* Au3CuBa8 (C2/m): PBEsol formation enthalpy -0.35 eV per atom
* WSnSSe3 (P3m1): TM (remark: doubtful: it includes the strain energy of another functional's geometry) formation enthalpy -0.34 eV per atom
* La2AuSi (Pmmm): optB88-vdW formation enthalpy -0.65 eV per atom
* PtLaSb (P6_3/mmc): PBEsol formation enthalpy -1.16 eV per atom
* ZrCo4Sn (F-43m): MACE-MPA-0 (machine-learned potential) formation enthalpy -0.21 eV per atom
* LiNbO3-type PbNiO3: PBEsol (remark: doubtful: the cells may be in different spin or electronic states, so their differences needn't come from the stated change) formation enthalpy -0.88 eV per atom
* In4P3As (P3m1): r²SCAN formation enthalpy -0.37 eV per atom
* AcY2Tl3Te6 (C2/m): HSE06 formation enthalpy -1.28 eV per atom
* Cu2AuPd5 (I4/mmm): PBEsol formation enthalpy -0.06 eV per atom
* CdAlInGeSbAs3 (P1): r²SCAN+D3(BJ) (remark: doubtful: it includes the strain energy of another functional's geometry) formation enthalpy -0.24 eV per atom
* IrMn2Ge (P4/mmm): r²SCAN+rVV10 formation enthalpy -0.32 eV per atom
* Zr4TiS3Se7 (P3m1): optB88-vdW formation enthalpy -1.49 eV per atom